Simulation summary

Calculations on the reaction Ru(dmbd)* → Ru(CH3C(CH)C(CH2)CH3)* + H* on Ru(0001) (dmbd: 2,3-dimethylbutadiene) with RPBE//rev-vdW-DF2 yield an energy barrier for the surface reaction from the adsorbed initial state of 0.98 eV.

Calculations on cleavage of adsorbed cyclo[CH(SiI3)CHCHCHCH] into adsorbed cyclopentadienyl and adsorbed SiI3 on the Si-terminated TaSi2(10-12) surface with rev-vdW-DF2 (remark: this method missed its lab check) yield an energy barrier for the surface reaction from the adsorbed initial state of 0.84 eV and an energy of the activated complex relative to the reactant in the gas phase of -0.63 eV.

Calculations on the bond scission of adsorbed IrCl(CO)3 that gives Ir(CO)3* and Cl* on iridium (111) with rev-vdW-DF2 (remark: this method missed its lab check; it probably has a faster way to split) yield an energy barrier for the surface reaction from the adsorbed initial state of 0.13 eV and an energy of the activated complex relative to the reactant in the gas phase of -3.20 eV.

With rev-vdW-DF2, we obtain for the surface reaction CH3CH(CH)NCHCH_ads → CH3C(CH)NCHCH_ads + H_ads on NiSi(010) terminated by both Ni and Si atoms (axis convention b < a < c) (remark: this method missed its lab check) an energy barrier for the surface reaction from the adsorbed initial state of 0.86 eV.

Calculations on the Rh(CH2CHCH2)(CH2CCH2)* → Rh(CH2CHCH2)* + CH2CCH2* reaction on silicon-terminated MnP-type RhSi(011) (axes b < a < c) with r2SCAN+rVV10//rev-vdW-DF2 (remark: the same calculation in rev-vdW-DF2 missed its lab check) yield an energy barrier for the surface reaction from the adsorbed initial state of 0.91 eV.

With RPBE//rev-vdW-DF2, we obtain for the reaction Al(EtCp)Cl2* → AlCl2* + (EtCp)* on Al/Ir-terminated IrAl(110) an energy barrier for the surface reaction from the adsorbed initial state of 0.58 eV and an energy of the activated complex relative to the reactant in the gas phase of -0.53 eV.

With r2SCAN+rVV10//rev-vdW-DF2, we obtain for SiH3Cl* → SiH3* + Cl* on Si-terminated tetragonal MoSi2(112) with 16.9 preadsorbed Si atoms/nm² (slab area 1.24 × 10⁻¹⁴ cm² per cell) (remark: the same calculation in rev-vdW-DF2 missed its lab check on clean surfaces' barriers; the surface itself rearranges; the layer rearranges into a lower form than its reference; the layer has a lower arrangement that the search missed; counts from the reactant's rearranged layer) an energy barrier for the surface reaction from the adsorbed initial state of 0.66 eV and a reverse activation barrier from the separately adsorbed products of 2.17 eV.

Calculations on CHC* decomposition to C2* + H* over Mo/N-terminated β-Mo2N(001) with rev-vdW-DF2 (remark: this method missed its lab check) yield an energy barrier for the surface reaction from the adsorbed initial state of 1.06 eV.

With r2SCAN+rVV10//rev-vdW-DF2, we obtain for the reaction BHOC(CH3)(CHC(CH3)(O))* → BOC(CH3)(CHC(CH3)(O))* + H* on Rh(111) (remark: the same calculation in rev-vdW-DF2 missed its lab check; the slab's lower magnetic state isn't used) an energy barrier for the surface reaction from the adsorbed initial state of 0.01 eV.

With rev-vdW-DF2, we obtain for CH3CH2CH2CH* → CH3CH2CH2C* + H* on Al/Rh-terminated RhAl(110) (remark: this method missed its lab check) an energy barrier for the surface reaction from the adsorbed initial state of 0.58 eV.

With rev-vdW-DF2, we obtain for the reaction BHN(CH3)2* → N(CH3)2* + BH* on Mo(111) (remark: this method missed its lab check) an energy barrier for the surface reaction from the adsorbed initial state of 0.71 eV.

With RPBE//rev-vdW-DF2, we obtain for CH3N(C)CHCH2* → CH3N(C)CHCH* + H* on Al/Co-terminated CoAl(110) (remark: the program warned about an electronic state) an energy barrier for the surface reaction from the adsorbed initial state of 0.95 eV.

With rev-vdW-DF2, we obtain for NCH2CHN* → CH2CHN* + N* on Al/Ni-terminated NiAl(110) (remark: this method missed its lab check) an energy barrier for the surface reaction from the adsorbed initial state of 1.41 eV.

Calculations on the reaction Ti(N(CH3)2)3* → Ti(N(CH3)2)2* + N(CH3)2* on Si-terminated C49-TiSi2(021) (axes a < c < b) with optB88-vdW//rev-vdW-DF2 (remark: the same calculation in rev-vdW-DF2 missed its lab check) yield an energy barrier for the surface reaction from the adsorbed initial state of 0.14 eV.

With RPBE//rev-vdW-DF2, we obtain for the reaction C2* → 2 C* on W(110) an energy barrier for the surface reaction from the adsorbed initial state of 1.86 eV.

With optB88-vdW//rev-vdW-DF2, we obtain for CNH* → NH* + C* on the Ni-terminated δ-Ni2Si(100) surface (b < a < c) (remark: the same calculation in rev-vdW-DF2 missed its lab check) an energy barrier for the surface reaction from the adsorbed initial state of 1.90 eV.

Calculations on the reaction Ru(dmbd)(CO)3* → Ru(dmbd)(CO)2* + CO* on Al-terminated RuAl(100) (dmbd: 2,3-dimethylbutadiene) with r2SCAN+rVV10//rev-vdW-DF2 (remark: the same calculation in rev-vdW-DF2 missed its lab check) yield an energy barrier for the surface reaction from the adsorbed initial state of 0.74 eV and an energy of the activated complex relative to the reactant in the gas phase of -0.50 eV.

Calculations on the reaction CH3CH2CH2CH* → CH3CH2CH2C* + H* on Si-terminated ZrSi2(021) (axes c < a < b) with RPBE//rev-vdW-DF2 yield an energy barrier for the surface reaction from the adsorbed initial state of 0.83 eV.

With RPBE//rev-vdW-DF2, we obtain for the bond scission of adsorbed CH3CHC that gives CH2CHC* and H* on nickel (111) an energy barrier for the surface reaction from the adsorbed initial state of 1.07 eV.

With rev-vdW-DF2, we obtain for the reaction Cu(acac)2* → Cu(acac)* + acac* on Al-terminated θ-CuAl2(001) precovered with 1.6 acac per nm² (1.83 nm² cell, acac: acetylacetonate) (remark: this method missed its lab check on clean surfaces' barriers; the surface itself rearranges; the layer rearranges into a higher form than its reference, and a lower one may exist; it may split as it lands; the barrier may be far too high, as the path may not begin at the reactant's lowest pose; the saddle has no imaginary mode on a rigid slab) an energy barrier for the surface reaction from the adsorbed initial state of 0.78 eV.

Calculations on H elimination from cyclo[CH2CH2CHCHCH]* to give CpH* and H* on the Co/Si-terminated (110) facet of CoSi2 with optB88-vdW//rev-vdW-DF2 (remark: the same calculation in rev-vdW-DF2 missed its lab check; the barrier may be too low, as DFT didn't follow the whole path) yield an energy barrier for the surface reaction from the adsorbed initial state of 0.86 eV.

With optB88-vdW//rev-vdW-DF2, we obtain for the surface reaction Al(N(CH3)2)2I(ads) → Al(N(CH3)2)2(ads) + I(ads) on Al3Ta(110) with Al termination (remark: the same calculation in rev-vdW-DF2 missed its lab check; the top lies below the separated reactants or products) an energy barrier for the surface reaction from the adsorbed initial state of 0.45 eV and an energy of the activated complex relative to the reactant in the gas phase of -2.78 eV.

With rev-vdW-DF2, we obtain for the reaction MoO2Cl2* → MoO2Cl* + Cl* on Si-terminated Mo3Si(110) (remark: this method missed its lab check; it probably has a faster way to split) an energy barrier for the surface reaction from the adsorbed initial state of 0.30 eV and an energy of the activated complex relative to the reactant in the gas phase of -2.67 eV.

Calculations on the reaction Ta(CH3)Cl* → Ta(CH3)* + Cl* on N-terminated ε-TaN(10-11) with r2SCAN+rVV10//rev-vdW-DF2 (remark: the same calculation in rev-vdW-DF2 missed its lab check) yield an energy barrier for the surface reaction from the adsorbed initial state of 0.55 eV.